First-principles data

At the r2SCAN+U level, a (130) slab of Ni1 O6 Si2 Zn1 [#15] shows a surface energy γ of 1.05 J/m^2. According to r2SCAN, the (331) surface of NbFeAs [F-43m] (no spin) (remark: may be polar) has a surface energy γ of 2.37 J/m^2. At the HSE06 without dispersion (on r2SCAN+D4's structures) level, AlMo3Si2(NH)2(OH)N6 [Cm] (scheme: MBD-FI, parts: layers) shows an E$_{exf}$ (HSE06, no dispersion) of 67.5 meV Å⁻². At the r2SCAN level, C3 Ca1 O6 Ti6 [#162] shows a G-modulus of 92 GPa and a modulus of elasticity of 228 GPa. According to vdW-DF3-opt2, S1 Ti1 W1 [#129] (non-spin-polarized) has a cell volume per atom of 15.7 Å3/atom. At the r2SCAN+U level, F48 K1 V15 [#2] shows an E$_{form}$ of -3.15 eV per atom. According to r2SCAN+rVV10, B9C2N9 [P-6m2] has a calculated band-gap energy of 0.08 eV. According to r2SCAN+rVV10, Ag2 Cs2 Pd1 Te3 [#11] has a net spin moment of 0.00 μB per atom.